Computed values

GeSi3 (space group P-4m2, tetragonal), Ta interstitial, an ordered alloy; HSE06 hybrid DFT (remark: a lower state may be missing; a charge may not be stable; this method missed its lab check); max. stable charge state q 2 e
SiMe3(NMe2) adsorbed on Co(0001), with a full layer of H in fcc hollows, coverage 1.19 per nm², intact; rev-vdW-DF2 (remark: not checked against measurements); adsorption energy, negative when adsorption is favourable -0.59 eV
polar o-ZrO2 with 6.25% of the cations replaced by Ge, (111) film at 0% biaxial strain, one quasi-random Zr30Ge2O64 cell, uniform polarization reversal with the polar and spacer layers swapping roles; DFT (PBEsol) (remark: the same calculation in r2SCAN+rVV10 missed its lab check; real films switch at far lower fields); Ec,int from the path's maximum slope, forward direction 6.4 MV/cm; intrinsic coercive field from the maximum slope of the switching path, backward 6.4 MV/cm
AlEt3 adsorbed on α-cristobalite SiO2(101) with 4.9 single silanols per nm², coverage 0.61 per nm², intact; r2SCAN+rVV10; surface preparation energy (distortion to the adsorption geometry) 0.20 eV; E_def(adsorbate) 0.23 eV; adsorbate-surface interaction energy E_int at the adsorbed geometry -1.77 eV; non-local van der Waals contribution to the adsorption energy -0.43 eV
In,Nb-codoped polar orthorhombic HfO2 (Pca2₁) with 12.5% In and 12.5% Nb on the cation sites, stress-free, one quasi-random Hf24In4Nb4O64 cell; HSE06 hybrid DFT (remark: not checked against measurements); lattice constant a 5.263 Å; lattice constant b 5.019 Å; unit-cell edge c 5.064 Å
single gas-phase pair of neutral Se and Pb atoms, lowest electronic state found, relative to the separate atoms; scalar-relativistic CCSD(T) (remark: not checked against measurements; lacks spin-orbit coupling, which matters here); interaction energy ΔE_int at 1.8 Å 3.492 eV; interaction energy ΔE_int at 2 Å -1.706 eV; interaction energy ΔE_int at 2.2 Å -3.746 eV
CoH(PF2) adsorbed on Al/Co-terminated CoAl(110); rev-vdW-DF2 (remark: some starts fell apart, so it may be short-lived); smallest bond length between Co of the adsorbate and Al of the surface 2.26 Å; minimum Co(ads)-Co(surf) bond distance 2.52 Å; smallest bond length between P of the adsorbate and Co of the surface 2.15 Å; smallest bond length between P of the adsorbate and Al of the surface 2.64 Å; smallest bond length between H of the adsorbate and Co of the surface 1.62 Å; Co–P bond distance in the adsorbate 2.19 Å
single gas-phase pair of neutral H and Pb atoms, lowest electronic state found, relative to the separate atoms; scalar-relativistic r2SCAN (remark: not checked against measurements); interaction energy ΔE_int at 0.3 Å 557.6 eV; interaction energy ΔE_int at 0.35 Å 387.0 eV; interaction energy ΔE_int at 0.4 Å 275.2 eV
wurtzite gallium nitride, F substitutional on N, in its lowest form at each charge; r2SCAN meta-GGA (remark: not checked against measurements); ΔV_rel (q = +2, EF = EV) 7.0 Å³; relaxation volume (charge state +2, electron reservoir at the CBM) 18.4 Å³; linear strain dependence of the formation energy under in-plane biaxial tension on (001), defect charge +2, Fermi level pinned at the valence band edge -195 meV/%; formation energy strain slope, uniaxial tension ∥ [100], q = +2, EF − E_VBM = 0 -66 meV/%
the gas-phase ion-pair formation e⁻ + Si2H5(NiPr2) → SiH2(NiPr2)⁺ + SiH3⁻ + e⁻, parent molecule: (diisopropylamino)disilane; CCSD(T)//ωB97X-D3(BJ) (remark: not checked against measurements); thermochemical threshold at 0 K 7.72 eV
atomic N adsorbed on chlorinated monoclinic HfO2(-111), with 2.3 terminal Cl and 6.9 bridging Cl per nm², coverage 0.76 per nm²; r2SCAN+rVV10 (remark: at best metastable, as a reacted form is lower in r2SCAN+rVV10); net charge of the adsorbed species by Bader partitioning -0.62 e; vacuum level shift ΔE_vac due to adsorption -0.07 eV; absolute Hirshfeld spin moment of the adsorbate 0.70 Bohr magnetons
amorphous TiO2 with 4.1×10¹⁴ OH/cm², H2 adsorbed on a full inhibitor layer of butanethiol (bound by BuSH + OH* → C4H9S* + H2O; 2.7 per nm²), 1.46 nm² cell, gas at 10 Pa; transition-state theory on HSE06-D3(BJ)//r2SCAN+rVV10 (remark: r2SCAN+rVV10 missed its lab check on layers' densities and losses; one patch of a glass that a learned potential made); log10 θ_mol,eq (fractional, non-reactive) at 250 °C -7.4
gas-phase reaction Zn(NEtMe)2 → Zn(NHMe)(NEtMe) + C2H4; r2SCAN-D4//PBE0-D3(BJ) (remark: not checked against measurements); heat of reaction at 298 K (ΔH, negative if exothermic) 90.2 kJ mol⁻¹
clean Si(111)-2×2 with adatoms, band of the rock of GeH3 bonded to Si (2 modes per cell) at the reacting site after the step GeH4(g) → GeH3* + H* (at an adatom and the nearest rest atom (bare Si and bare Si)), 1.5 nm² cell; DFT (PBEsol) (remark: not checked against measurements; the product may have lower forms; rough, from few k-points); IIR per cell (in-plane, x + y) 3.0 km/mol
CaF2 (space group Fm-3m), S on F's site; r2SCAN meta-GGA; Bader charge of the S atom in charge state +5 2.33 e; Bader charge of the S atom in charge state +3 1.02 e; Bader charge of the S atom in charge state +2 0.45 e; Bader charge of the S atom in charge state +1 -0.15 e; Bader charge of the S atom in charge state 0 -0.72 e; Bader charge of the S atom in charge state -1 -1.35 e
HZO (space group Cmmm, orthorhombic), Er substitutional on Zr; HSE06 hybrid DFT (remark: a lower state may be missing; a further charge may be stable; not checked against measurements); max. stable charge state q 1 e; lowest stable net charge -1 e
amorphous Ga-Zn oxide (Ga:Zn = 1:5), Zn atom (with a share of the trapped electrons; neighbours O at 1.94, 2.00 and 2.16 Å; nearest metal Zn at 2.54 Å; 3.7 Å from the defect) at interstitial H (charge -1; as a hydroxyl; nearest metals Zn at 2.4 Å, Zn at 2.4 Å, Zn at 2.6 Å, Zn at 2.6 Å and Zn at 3.3 Å); HSE06 ΔSCF on r2SCAN geometries (remark: not checked against measurements; a learned potential made the glass; it may ionize in a larger cell; metals trap two of the electrons, and in HSE06 such forms are almost never as stable as charge +1; includes a lasting rearrangement of the glass; without the cell's charged background, about 0.2 eV higher per unit of positive charge); ΔBE(Zn 2p) relative to the Zn mean in the defect-free film -0.19 eV
HfCl4 adsorbed on TiN(111), with a full layer of NH in the places of the next N, coverage 1.08 per nm², intact; r2SCAN+rVV10 (remark: an idealized termination); surface preparation energy (distortion to the adsorption geometry) 1.08 eV; E_def(adsorbate) 3.41 eV; adsorbate-surface interaction energy E_int at the adsorbed geometry -6.12 eV; non-local van der Waals contribution to the adsorption energy -0.68 eV; ZPE change on adsorption 0.02 eV; top harmonic vibrational wavenumber of the adsorbate 301 1/cm
reaction Se(SiH3)2(g) + e⁻ → Se(SiH3)⁻(g) + SiH3⁺(g) + e⁻; r2SCAN-D4//ωB97X-D3(BJ) (remark: not checked against measurements); thermochemical threshold at 0 K 8.81 eV
dissociation of adsorbed N2H4 into 2 adsorbed NH2 on Mo(110) with 1.7 preadsorbed (CH3)3CN per nm², 1.75 nm² cell; r2SCAN+rVV10//rev-vdW-DF2 (remark: the same calculation in rev-vdW-DF2 missed its lab check on clean surfaces' barriers); transition-state energy relative to the adsorbed reactant 0.32 eV; reverse activation barrier from the separately adsorbed products 3.24 eV
nickel monoaluminide (space group Pm-3m, cubic), vacancy-mediated Si diffusion, on Al's site, paired with a vacancy of Al; r2SCAN meta-GGA (remark: not checked against measurements; an upper bound; activation energies built on it missed their lab check); Em (3D) 2.03 eV; E_saddle,max (solute hops) − E_min (solute–vacancy pair) 1.94 eV
gas-phase dissociative electron attachment e⁻ + RuCpEt(CO) → RuCp(CO) + C2H5⁻; PBE0-D3(BJ)//ωB97X-D3(BJ) (remark: not checked against measurements); thermochemical threshold at 0 K 3.31 eV
solid Ti(C7H13BN)Cl3, molecular crystal, space group P21, 2 formula units per primitive cell; r2SCAN+rVV10//rev-vdW-DF2 (remark: the same calculation in rev-vdW-DF2 missed its lab check on differences between like compounds; melting and decomposition are ignored); log10 vapour pressure (Pa) at 25 °C -1.4; log10 vapour pressure (Pa) at 50 °C -0.1; log10 vapour pressure (Pa) at 100 °C 2.1; log10 vapour pressure (Pa) at 150 °C 3.7; solid–vapour equilibrium temperature at 1 Torr 375 K
Si0.5Ge0.5(100)-(2×1), with one H on each dimer atom, etch step (*Ge)2SiF2 + HF(g) → (*Ge)SiF3 + *GeH (HF breaking the Si-Ge back bond; once the site has reacted with 1 HF), at a site where one Si atom starts bonded to F at 1.60, F at 1.60, Ge at 2.37, Ge at 2.37 Å, 1.22 nm² cell; r2SCAN+rVV10 (remark: not checked against measurements; one random arrangement of the alloy); ΔE_ads before reaction (negative if bound) -0.30 eV; ΔE_rxn (separated reactants → product) -1.16 eV